Calculated properties

r²SCAN ΔSCF predicts that a Zn atom (with a share of the trapped electrons; neighbours O at 1.97, 2.17 and 2.19 Å; nearest metal Zn at 2.43 Å; 3.58 Å from the defect) at interstitial H (charge -1; as a hydroxyl; nearest metals Zn at 2.6 Å, In at 2.8 Å, Ga at 2.9 Å, Ga at 2.9 Å and In at 3.1 Å) in low-density a-InGaZnO4 model with ρ = 5.53 g·cm⁻³ (remark: not checked against measurements; a learned potential made the glass; it may ionize in a larger cell; metals trap two of the electrons, and in HSE06 such forms are almost never as stable as charge +1; without the cell's charged background, about 0.2 eV higher per unit of positive charge) has a core-level Zn 2p binding-energy shift (relative to its element's mean in the defect-free film) of -0.59 eV.
transition-state theory on ωB97M-V//r²SCAN+rVV10 gives the reaction O-H* + Hf(NO3)4 → O-Hf(NO3)3* + HNO3 on amorphous Al2O3 with 7.2 OH/nm² (1.11 nm² cell, gas at 10 Pa) (remark: not checked against measurements; one patch of a glass that a learned potential made; other bonds change too; the slab has a lower form) a Arrhenius activation energy of desorption of the gaseous product (250 °C) of 0.57 eV and a log10 of the rate constant of desorption of the gaseous product in s⁻¹ (250 °C) of 11.0.
optB88-vdW//r²SCAN+rVV10 gives an inhibitor layer of aniline (bound by aniline + OH* → C6H6N* + H2O) on amorphous SiO2 with 4.1 OH/nm² (1.45 nm² cell) (remark: r2SCAN+rVV10 missed its lab check on layers' densities and losses; one patch of a glass that a learned potential made; the full layer is unfavourable at 200 °C and 100 Pa; the slab has a lower form; this layer may not form) a saturation coverage (until sites run out or further molecules gain over 0.5 eV less than the first) of 3.4 molecules per nm².
GGA-PBEsol predicts that Pca2₁ Hf0.5Zr0.5O2 with 6.25% La on cation sites, compensated by vacancies on 1.56% of O sites (stress-free, one quasi-random Hf15Zr15La2O63 cell, uniform polarization reversal with oxygen crossing the cation planes, through Pbcm) (remark: not checked against measurements) has a switching barrier of 137.1 meV per formula unit, an energy of the reversed state relative to the start, with the dopants left in place of 5.2 meV per formula unit and a spontaneous polarization (half the charge switched along c) of 65.7 μC/cm².
ωB97M-V//PBE0-D3(BJ) predicts that the gas-phase reaction HfCl3I → HfCl3 + I (remark: not checked against measurements) has a bond dissociation enthalpy at 298 K of 339.0 kJ/mol, a Gibbs energy of reaction at 298 K and 1 bar of 300 kJ/mol, a Gibbs energy of reaction at 500 K and 1 bar of 272 kJ/mol and a Gibbs energy of reaction at 700 K and 1 bar of 245 kJ/mol.
RPBE//rev-vdW-DF2 gives *MoBr4 + *SiCl3 → *MoBr3 + *SiBrCl3 on Si-terminated tetragonal-phase MoSi2(112) (remark: this method puts whole depositions too far uphill) a reaction energy (each species adsorbed separately) of -0.75 eV.
r²SCAN on HSE06 geometries predicts that a pair made of interstitial hydrogen and interstitial nitrogen in 4H-SiC (4H polytype, charge +1, spin 1/2, about Cs symmetry, nucleus: N with 1 C at 1.35 Å and 2 Si at 1.75 to 1.77 Å, part of the defect and with the most spin) has a quadrupole coupling eQVzz/h of ¹⁴N of -1.19 MHz and a net spin on the atom (in its Voronoi cell) of 0.432 electrons.
transition-state theory on HSE06-D3(BJ)//r²SCAN+rVV10 predicts that the reaction Si-H* + Si2H6 → Si-SiH3* + SiH4 on Si(100) (2×1) reconstructed surface with every dimer atom capped by one H (1.18 nm² cell, gas at 10 Pa) (remark: r2SCAN+rVV10 missed its lab check on sticking probabilities) has a log10 of the net rate per site in s⁻¹, ignoring competing reactions (150 °C) of -19.5, a log10 of the net rate per site in s⁻¹, ignoring competing reactions (250 °C) of -15.6, a log10 of the net rate per site in s⁻¹, ignoring competing reactions (350 °C) of -12.9 and a log10 of the net rate per site in s⁻¹, ignoring competing reactions (450 °C) of -10.9.
r²SCAN with semicore states gives an O atom (bonded to 1 In, 1 Ga and 1 Zn at 1.83 to 2.09 Å) in amorphous InGaZnO_x (In/Ga/Zn molar ratio 2/1/1) (defect-free, quenched sample 1) (remark: such values missed their lab check; a learned potential made the glass) a quadrupole coupling C_Q of ¹⁷O of 5.19 MHz.
LDA on r²SCAN+rVV10 geometries gives bulk layered hexagonal (P63/mmc) AlN (remark: not checked against measurements) an energy relative to the bulk wurtzite (P63mc) phase of 177.8 meV per cation.
PBE0-D3(BJ)//ωB97X-D3(BJ) predicts that the RuF4···HF product complex formed by gas-phase abstraction from RuF5 by atomic hydrogen (quintet) (remark: not checked against measurements) has an enthalpy at 298 K relative to the separated reactants of -340.3 kJ/mol.
r²SCAN+rVV10 on rescaled rev-vdW-DF2 geometries gives a substitutional fluorine impurity on a host site 0.7 Å below the stepped (211) face of iridium (F relaxes off the site) (remark: the same calculation in rev-vdW-DF2 missed its lab check on pure metals; metastable, as the impurity lies lower away from the site) a substitution energy (F taken from gaseous HF minus ½ H2, Ir returned to solid Ir) of 1.72 eV and a segregation energy (from the like site 4.6 Å deep, negative if this site is favored) of -2.64 eV.